Calculated properties

Zr$_4$CoNi [I422], V$_{Zr}$[0] defect, simulation box of 24 atoms; r2SCAN; mean outward shift of the defect site's first shell of neighbours -0.105 Å; largest shift of a host atom 1.445 Å
Ta$_2$Ru$_5$As [Pbam], Nb$_{Ta}$ defect, on 1 of 8 sublattice sites; r2SCAN; substitution energy 0.19 eV